Compound  System  Functional  Remark  Shortest oxygen–molybdenum distance, from the molecule to the surface [Å]  Height of the precursor's Ru relative to the undisturbed layer's topmost non-H atom [Å]  q_Bader of the adsorbed molecule [e]
bare molybdenum(110)  tricarbonyl(trimethylenemethane)ruthenium adsorbed on a full inhibitor layer of acetylacetone (enol) (bound by Hacac → C5H7O2* + ½ H2; 3.3 per nm²), less one molecule per cell,, 1.54 nm² cell  r²SCAN+rVV10  it binds more strongly between the inhibitors  2.38  1.8  -0.12